| formula | space group | theory | atomic volume [A^3/atom] |
|---|---|---|---|
| scandium indium antimonide (Sc$_{5}$In$_{2}$Sb) | I4/mcm | DFT-r2SCAN | 23.4 |
| intermetallic Cu$_{4}$AgBi | F-43m | DFT-r2SCAN | 15.0 |